Computed values

With r²SCAN, we obtain for a vacancy of Al in alpha-Al2O3 in R-3c (charge -3) (remark: such values missed their lab check, which had only other elements) an initial-state Al 2p core-level binding energy shift relative to the pristine crystal for an atom 0.0 Å from the defect center of -1.04 eV, an initial-state Al 2p core-level binding energy shift relative to the pristine crystal for an atom 3.5 Å from the defect center of -1.06 eV and an Al 2p core-electron binding energy shift ΔCEBE referenced to defect-free bulk (initial-state model, mean of 2 atoms at a distance of 4.4 Å from the defect centre) of -1.69 eV.